hexagonal MnIr<sub>3</sub> (P6<sub>3</sub>/mmc)
functional: PBEsol+DMFT
remark: not the ground state
maximum PM-phase persistent d-shell moment: 1.665 μB
largest instantaneous d-shell magnetic moment: 2.627 μB
quasiparticle mass enhancement factor m*/m<sub>b</sub>: 2.107

triclinic Na<sub>2</sub>H<sub>4</sub>NiSe<sub>2</sub>O<sub>10</sub> (P-1), Cl<sub>O</sub> (site 4 of 5), 1 in 20
functional: PBEsol+DMFT
maximum PM-phase persistent d-shell moment: 1.886 μB
largest instantaneous d-shell magnetic moment: 1.917 μB

Heusler VNi<sub>2</sub>Al
functional: PBEsol+DMFT
maximum PM-phase persistent d-shell moment: 0.489 μB
largest instantaneous d-shell magnetic moment: 1.954 μB

KFeO2 (I-42d)
functional: PBEsol+DMFT
maximum PM-phase persistent d-shell moment: 4.639 μB
largest instantaneous d-shell magnetic moment: 4.672 μB